First-principles data

ZnF₂(101) surface, top Zn atom (originally bonded to 5 F) carrying 2 hfac (the surface has 2 F fewer), surface unit cell of 1.32 nm² | r2SCAN+rVV10 (remark: a state may be metastable) | Bader charge q of the zinc atom 1.50 e | total Bader charge of the ligands -1.46 e | displacement of the Zn atom toward the vacuum 0.21 Å | length of the shortest bond between Zn and a surface atom 2.00 Å | remaining back-bond count of the Zn atom to the surface 3